DFT results

At the r2SCAN+U level, VZnFrP$_6$O$_{18}$ [P1, No. 1] shows a site-resolved magnetic moment (V) of 1.57 Bohr magnetons.
At the DFT-r2SCAN level, UNiBaS$_4$ [P$\bar{1}$, No. 2] shows a site-resolved magnetic moment (Ni) of 1.11 Bohr magnetons and a site-resolved magnetic moment (U) of -1.67 Bohr magnetons.
According to r2SCAN+rVV10, C$_{24}$H$_{32}$CuN$_8$O$_4$S$_2$ [P$\bar{1}$, No. 2] has a site-resolved magnetic moment (Cu) of 0.68 Bohr magnetons.
At the DFT-r2SCAN level, Rh$_3$Ni [Pmmm, No. 47] shows a site-resolved magnetic moment (Ni) of 0.87 Bohr magnetons.
At the DFT-r2SCAN level, SrScIrO6 [P312] shows a site-resolved magnetic moment (Ir) of 0.79 Bohr magnetons and a site-resolved magnetic moment (O) of 0.11 Bohr magnetons.
At the DFT-r2SCAN level, Rb3NpF8 [I4/mmm] shows a site-resolved magnetic moment (Np) of 1.79 Bohr magnetons.
According to DFT-r2SCAN, NpTh$_2$Sr$_3$N$_6$ [C2/m, No. 12] has a site-resolved magnetic moment (Np) of 2.70 Bohr magnetons.
At the r2SCAN+U level, Ba2Cu2NiF12 [P-1] shows a site-resolved magnetic moment (Cu) of 1.16 Bohr magnetons and a site-resolved magnetic moment (Ni) of -1.59 Bohr magnetons.
At the DFT-r2SCAN level, Ir$_6$CrMo [P$\bar{6}$m2, No. 187] shows a site-resolved magnetic moment (Mo) of 0.04 Bohr magnetons and a site-resolved magnetic moment (Cr) of 2.26 Bohr magnetons.
According to DFT-r2SCAN, Pt$_5$Pd$_2$Ni$_5$ [C2/m, No. 12] has a site-resolved magnetic moment (Pd) of 0.28 Bohr magnetons.
According to DFT-r2SCAN, Ni$_{13}$V$_2$ [P$\bar{1}$, No. 2] has a site-resolved magnetic moment (V) of -0.19 Bohr magnetons.
According to DFT-r2SCAN, CuNi$_3$Co$_2$ [P4/mmm, No. 123] has a site-resolved magnetic moment (Co) of 2.00 Bohr magnetons.
At the DFT-r2SCAN level, BiPt$_2$Pd$_9$ [P4/mmm, No. 123] shows a site-resolved magnetic moment (Pt) of 0.38 Bohr magnetons.
According to DFT-r2SCAN, NbP$_2$O$_7$ [P2$_1$, No. 4] has a site-resolved magnetic moment (Nb) of 0.49 Bohr magnetons.
According to r2SCAN+U, CuPb$_3$Ge$_5$O$_{14}$ [C2/c, No. 15] has a site-resolved magnetic moment (Cu) of 0.71 Bohr magnetons.
According to r2SCAN+U, MoO$_2$ [Fm$\bar{3}$m, No. 225] has a site-resolved magnetic moment (Mo) of 1.32 Bohr magnetons.
According to DFT-r2SCAN, FeNi2Rh3 [Cmmm] has a site-resolved magnetic moment (Fe) of 3.29 Bohr magnetons.
According to r2SCAN+U, Ba2Be2UO6 [R-3m] has a site-resolved magnetic moment (U) of 1.67 Bohr magnetons.
At the DFT-r2SCAN level, Pt$_6$Pd$_5$Fe [Immm, No. 71] shows a site-resolved magnetic moment (Fe) of 3.57 Bohr magnetons.
At the DFT-r2SCAN level, ReU$_2$Si$_3$ [P6$_3$/mmc, No. 194] shows a site-resolved magnetic moment (U) of 1.17 Bohr magnetons and a site-resolved magnetic moment (Re) of -0.11 Bohr magnetons.
At the DFT-r2SCAN level, Fe$_2$ScC$_2$ [Fddd, No. 70] shows a site-resolved magnetic moment (Fe) of 0.22 Bohr magnetons.
At the DFT-r2SCAN level, W2Fe3Pt4 [C2/m] shows a site-resolved magnetic moment (W) of -0.60 Bohr magnetons.
According to DFT-r2SCAN, RuCu$_2$Ba$_3$O$_9$ [P$\bar{3}$m1, No. 164] has a site-resolved magnetic moment (Ru) of 0.90 Bohr magnetons.
According to DFT-r2SCAN, Co$_3$FeTi$_2$ [P$\bar{3}$m1, No. 164] has a site-resolved magnetic moment (Ti) of -0.26 Bohr magnetons and a site-resolved magnetic moment (Fe) of 3.21 Bohr magnetons.
According to r2SCAN+rVV10, UCuTlTe$_3$ [Cmcm, No. 63] has a site-resolved magnetic moment (Cu) of -0.06 Bohr magnetons and a site-resolved magnetic moment (U) of 2.15 Bohr magnetons.
According to DFT-r2SCAN, Mn2Co2IrPtGa2 [P-4m2] has a site-resolved magnetic moment (Mn) of 3.47 Bohr magnetons, a site-resolved magnetic moment (Ir) of 0.09 Bohr magnetons, a site-resolved magnetic moment (Pt) of 0.18 Bohr magnetons and a site-resolved magnetic moment (Ga) of -0.06 Bohr magnetons.
According to DFT-r2SCAN, CeK$_2$RbF$_8$ [I$\bar{4}$m2, No. 119] has a site-resolved magnetic moment (Ce) of -0.04 Bohr magnetons and a site-resolved magnetic moment (F) of 0.13 Bohr magnetons.
According to DFT-r2SCAN, Co$_3$NiAs$_3$S$_5$ [R3, No. 146] has a site-resolved magnetic moment (Ni) of 0.43 Bohr magnetons, a site-resolved magnetic moment (Co) of 0.64 Bohr magnetons and a site-resolved magnetic moment (As) of -0.05 Bohr magnetons.
At the r2SCAN+U level, BaCrP$_2$O$_8$ [P$\bar{3}$, No. 147] shows a site-resolved magnetic moment (Cr) of 1.77 Bohr magnetons.
According to DFT-r2SCAN, PtCo$_4$V [P6/mmm, No. 191] has a site-resolved magnetic moment (V) of -1.66 Bohr magnetons, a site-resolved magnetic moment (Co) of 1.83 Bohr magnetons and a site-resolved magnetic moment (Pt) of 0.16 Bohr magnetons.
According to DFT-r2SCAN, Pt$_4$Ni$_3$Fe [I4/mmm, No. 139] has a site-resolved magnetic moment (Fe) of 3.44 Bohr magnetons and a site-resolved magnetic moment (Pt) of 0.42 Bohr magnetons.
At the DFT-r2SCAN level, AlCoTa [P$\bar{6}$2m, No. 189] shows a site-resolved magnetic moment (Ta) of 0.05 Bohr magnetons.